SrAs₂O₆ (P3̄1m); hybrid DFT (HSE06); calculated VBM–CBM gap 5.73 eV
Ga₂B₄O₉ (C2/m); DFT (r2SCAN); E_form -2.33 eV/atom